Simulation summary

The O atom (of those within 4 Å) whose 1s level changes most at an O vacancy holding one H (charge -1; with two electrons trapped on metals) in amorphous indium zinc oxide with an atomic In:Zn ratio of 5:1 was studied in r²SCAN (remark: such values missed their lab check; a learned potential made the glass; most sites may ionize in a larger cell; some sites aren't minima in HSE06; most sites are probably less stable than at charge +1), where its size of the quadrupole coupling C_Q of ¹⁷O (mean over 13 sites) equals 3.06 MHz, its size of the quadrupole coupling C_Q of ¹⁷O (lowest of 13 sites) equals 0.80 MHz, its size of the quadrupole coupling C_Q of ¹⁷O (highest of 13 sites) equals 5.44 MHz, its scatter (1σ) of the size of the quadrupole coupling C_Q of ¹⁷O (over 13 sites) equals 1.22 MHz, its size of the quadrupole coupling C_Q of ¹⁷O (mean over the 4 sites where it's bonded to 3 In) equals 3.85 MHz and its size of the quadrupole coupling C_Q of ¹⁷O (mean over the 7 sites where it's bonded to 4 In) equals 2.57 MHz.